First-principles data

crystal, system, functional, remark, result
"hydroxylated MgO(111), with 13.1 bridging OH per nm²", "reaction O-H* + O-Mg(EtCp)* → (O)2Mg* + EtCpH (later ligand exchange; following O-H* + Mg(EtCp)2 → O-Mg(EtCp)* + EtCpH; the grafted Mg is bonded to one O and two OH of the surface), 0.91 nm² cell", r2SCAN+rVV10, -, "difference in surface-normal dipole per cell, reacted surface without any gaseous product minus the step's starting surface (positive towards the vacuum) 0.82 e Å"
a-SiO2 with a surface fluorine concentration of 4.1 at./nm², "etch step (*O)SiF3 + HF(g) → *OH + SiF4(g) (HF breaking the last Si-O back bond; once the site has reacted with 2 HF), at the Si atom initially coordinated to three F at 1.56, 1.57 and 1.57 Å and one O at 1.60 Å, breaking the 1.60 Å bond, 1.45 nm² supercell", r2SCAN+rVV10, "one patch of a glass that a learned potential made; one site of one small amorphous model; the surface is metastable, as it has a lower form", "out-of-plane dipole change per cell at the transition state (relative to the surface before reaction, positive outwards) 0.05 e Å; shift in the out-of-plane dipole per cell relative to the pre-step surface (positive toward vacuum, after reaction and loss of any volatile product) 0.17 e Å"
"hydroxylated α-Al2O3(0001), with 15.3 bridging OH per nm²", "reaction O-TiCl3* + H2O → O-TiCl2(OH)* + HCl (co-reactant's ligand exchange; following O-H* + TiCl4 → O-TiCl3* + HCl; the grafted Ti is bonded to one O and two OH of the surface), 1.37 nm² cell", r2SCAN+rVV10, -, "difference in surface-normal dipole per cell, reacted surface without any gaseous product minus the step's starting surface (positive towards the vacuum) 0.29 e Å"
hydroxylated monoclinic ZrO2 (-111) with a bridging OH density of 4.5 nm⁻², "reaction O-Zr(NMe2)3* + O → O-Zr(NMe2)2(NMeCH2)* + OH (hydrogen abstraction by a radical; following O-H* + Zr(NMe2)4 → O-Zr(NMe2)3* + HNMe2; the grafted Zr is bonded to two O of the surface), simulation cell of area 1.33 nm²", r2SCAN+rVV10, -, "difference in surface-normal dipole per cell, reacted surface without any gaseous product minus the step's starting surface (positive towards the vacuum) -0.06 e Å"
clean (10-10) surface of AlN, "reaction Si2H6(g) → SiH3* + SiH3* (dissociative adsorption; SiH3 goes to the N atom and SiH3 to the Al atom) at two bonded surface atoms (bare Al and bare N), simulation cell of area 1.23 nm²", r2SCAN+rVV10, other bonds change too, surface-normal dipole of the simulation cell at the TS minus that of the surface before reaction (positive outwards) -0.01 e Å
β-Si3N4(0001) with a mixed termination of 6.0 NH and 6.0 F per nm², "etch step (*N)2(*NH)SiF + HCl(g) → (*N)(*NH)SiClF + *NH (HCl breaking the Si-N back bond (to *N)), in-plane cell area of 1.50 nm²", r2SCAN+rVV10, -, "out-of-plane dipole change per cell with the reaction products still adsorbed (relative to the surface before reaction, positive outwards) -0.07 e Å"
"Si(111), with one H on each top Si atom", "etch step (*Si)3Si(OCH3) + HCl(g) → (*Si)2SiCl(OCH3) + *SiH (HCl breaking the Si-Si back bond), 1.15 nm² cell", r2SCAN+rVV10, -, "out-of-plane dipole change per cell at the transition state (relative to the surface before reaction, positive outwards) -0.30 e Å; Hirshfeld (stockholder) charge of the reacting chlorine atom in the activated complex -0.19 e; Hirshfeld (stockholder) charge of the reacting hydrogen atom in the activated complex -0.04 e; out-of-plane dipole change per cell with the reaction products still adsorbed (relative to the surface before reaction, positive outwards) -0.01 e Å"
bare monoclinic HfO2(-111), "reaction SiH3(NSi2H6) → SiH3* + NSi2H6* (dissociative adsorption), 1.31 nm² cell", r2SCAN+rVV10, -, "Δμ (outward, per cell), adsorbed products minus pre-step surface -0.15 e Å"
clean (110) facet of GaAs, "etch step *GaBr + Br2(g) → *GaBr-Br + Br (on 1 As), where Br is shared with Ga (Br2 splitting its Br-Br bond; once the site has reacted with 1 Br2), in-plane cell area of 1.35 nm²", r2SCAN+rVV10, the molecule first splits at other atoms; the saddle covers only a later part of the step, "out-of-plane dipole change per cell at the transition state (relative to the surface before reaction, positive outwards) -0.02 e Å"
Ge(111):H (1 H per top Ge), "etch step (*Ge)3GeH + N2O(g) → (*Ge)2GeH-O-*Ge + N2(g) (N2O inserting O into the Ge-Ge back bond), in-plane cell area of 1.25 nm²", r2SCAN+rVV10, -, "out-of-plane dipole change per cell at the transition state (relative to the surface before reaction, positive outwards) -0.13 e Å; Hirshfeld (stockholder) charge of the reacting nitrogen atom in the activated complex 0.10 e; Hirshfeld (stockholder) charge of the reacting oxygen atom in the activated complex -0.18 e; shift in the out-of-plane dipole per cell relative to the pre-step surface (positive toward vacuum, after reaction and loss of any volatile product) -0.10 e Å"
amorphous InGaZnO4 with 6.9 OH per nm², "reaction O-H* + SiH2Cl2 → O-SiH2Cl* + HCl (first ligand exchange), 1.16 nm² cell", r2SCAN+rVV10, one patch of a glass that a learned potential made, "difference in surface-normal dipole per cell, reacted surface without any gaseous product minus the step's starting surface (positive towards the vacuum) -0.09 e Å"
otherwise pristine Si(001)(2×1), "reaction Br* + H* → HBr(g) (recombinative desorption) at facing atoms of two dimer rows (Si-Br and Ge-H), simulation cell of area 2.36 nm²", r2SCAN+rVV10, "a state with two lone dangling bonds may have a lower, spin-polarized form", "difference in surface-normal dipole per cell, reacted surface without any gaseous product minus the step's starting surface (positive towards the vacuum) 0.04 e Å"